r2SCAN+rVV10 gives the reaction H(g) + Cl* → HCl(g) (abstraction by a radical) at a surface Si atom on otherwise H-covered 3C-SiC(001)-2×1 (a neighbouring Si bears H, 1.52 nm² cell) (remark: not checked against measurements) a precursor-state adsorption energy before reaction (negative = bound) of -0.07 eV, an energy of the separated products relative to the separated reactants of -0.11 eV, a reaction energy from separated reactants to adsorbed products, before desorption of -0.22 eV and an E_des (product) of 0.11 eV.